Computed values

| Compound | System | Theory | Remark | Shortest nonbonded distance from Hf of the adsorbed species to H of the substrate surface [Å] | Largest adsorption-induced change in Hf-C bond length [Å] | Largest adsorption-induced change in Hf-O bond length [Å] | Maximum change in C–C bond length upon adsorption [Å] |
|---|---|---|---|---|---|---|---|
| Hf(MeCp)2Me(OMe) adsorbed on amorphous Si3N4 with 4.3 NH2 and 4.3 NH per nm² | coverage 0.43 per nm², intact | r²SCAN+rVV10 | one small patch, and a learned potential made the glass; the surface is metastable, as it has a lower form | 3.13 | -0.037 | 0.029 | 0.012 |